Q: What does r2SCAN give for Mn₂CdGeO₆ in R3 (remark: doubtful)?
A: The conduction-band effective mass is 1.32 m₀.

Task: estimate the BEEF-vdW result for LiYbS2 in R-3m.
Answer: conduction-band effective mass 0.47 m₀

Q: What does r2SCAN give for 6H-SiC in P63mc (+1.8% shear strain between [11-20] and [1-100])?
A: The conduction-band effective mass is 0.50 m₀.
Experimentally, unstrained SiC (6H, P63mc) has an electron mass of 0.69 m_e.

Task: estimate the HSE06 result for AgScCs₂F₆ in Fm3̄m.
Answer: conduction-band effective mass 0.58 m₀

Task: estimate the r2SCAN result for trirutile-type magnesium tantalate (uniaxial strain ε = -1.5% along [110]).
Answer: conduction-band effective mass 1.48 m₀

Q: What does HSE06 give for ZnMgLi₂N₂ in R3m?
A: The conduction-band effective mass is 0.23 m₀.

Q: What does TASK give for CH₂ClI in Pna2₁ (remark: doubtful)?
A: The conduction-band effective mass is 2.02 m₀.

Q: What does LDA give for Al7As4Sb3 in R3?
A: The conduction-band effective mass is 0.31 m₀.

Q: What does GFN1-xTB (tight binding) give for B₆NAs₅ in Pmm2?
A: The conduction-band effective mass is 0.38 m₀.

Task: estimate the PBEsol result for SrO₂ (strontium peroxide) in C2/c (+1.5% shear, axes [010] and [001]) (remark: doubtful: the differences between the cells may be largely numerical noise or rounding).
Answer: conduction-band effective mass 1.01 m₀

Q: What does PBEsol give for AgC2N3 in Cmcm (+2% uniaxial strain along [001], other dimensions held)?
A: The conduction-band effective mass is 0.39 m₀.

Q: What does PBEsol give for ZrHf₂Pb₂O₈ in C2/m (at 10 GPa) (remark: doubtful)?
A: The conduction-band effective mass is 1.06 m₀.

Task: estimate the r2SCAN+rVV10 result for β-Si3N4 in P63/m (-0.8% uniaxial strain along [0001]).
Answer: conduction-band effective mass 0.49 m₀
Measurements on Si3N4 (amorphous) find an electron mass of 0.5 m_e (film, approximate value).

Task: estimate the HSE06 result for LiGaO₂ (lithium gallate) in R3̄m.
Answer: conduction-band effective mass 0.36 m₀

Task: estimate the HSE06 result for CuLa₂LiO₂S₂ in P4̄m2.
Answer: conduction-band effective mass 0.56 m₀

Task: estimate the SG4 result for Cd₃SbI₃ in Pm.
Answer: conduction-band effective mass 0.14 m₀

Task: estimate the LDA result for CdLi₂STe in P3m1 ((0001) biaxial strain, ε = +1.5%).
Answer: conduction-band effective mass 0.15 m₀

Task: estimate the HSE06+D3 result for N (nitrogen) in Immm (at 1.5 GPa) (remark: doubtful: two programs disagree under rev-vdW-DF2).
Answer: conduction-band effective mass 1.69 m₀

Q: What does HSE06+D3 give for CHBr3 in P63 (at 8 GPa)?
A: The conduction-band effective mass is 0.68 m₀.

Q: What does optPBE-vdW give for AsS2 in C2/m (-1% uniaxial strain along [010])?
A: The conduction-band effective mass is 0.60 m₀.

Task: estimate the HSE06 result for AgAlS₂ (silver aluminum sulfide) in R3m.
Answer: conduction-band effective mass 0.21 m₀

Q: What does GLLB-SC give for Zn₄Cd₃HgTe₈ in R3m?
A: The conduction-band effective mass is 0.07 m₀.

Q: What does TASK give for Al₂B₃P₄As in R3m?
A: The conduction-band effective mass is 0.37 m₀.

Q: What does LAK give for ZnPtTaLi in F4̄3m?
A: The conduction-band effective mass is 0.65 m₀.

Task: estimate the r2SCAN+rVV10 result for α-tin selenide (+4.5% shear, axes [100] and [001]).
Answer: conduction-band effective mass 0.22 m₀

Q: What does LDA give for K2CdGeSe4 in I-4?
A: The conduction-band effective mass is 0.24 m₀.

Task: estimate the HSE06 result for Al₄PAsSb₂ in Cm (uniaxial strain ε = -3% along [001]).
Answer: conduction-band effective mass 0.35 m₀

Q: What does PBEsol give for AlGa₄InP₆ in Pmm2 (ε = +3% along [001], all other strain components zero) (remark: doubtful)?
A: The conduction-band effective mass is 0.11 m₀.

Q: What does r2SCAN give for AlNaSiO₄ in I4̄?
A: The conduction-band effective mass is 0.49 m₀.

Q: What does SCAN+rVV10 give for AlGa₂PSe₃ in Cm (in the Ga₂AlAsSe₃ lattice)?
A: The conduction-band effective mass is 0.14 m₀.

Task: estimate the PBEsol result for zinc-blende BeS in F-43m (-0.75% biaxial strain in the (111) plane).
Answer: conduction-band effective mass 0.35 m₀

Task: estimate the TASK result for Ag3AuHg2O8 in P-1.
Answer: conduction-band effective mass 2.63 m₀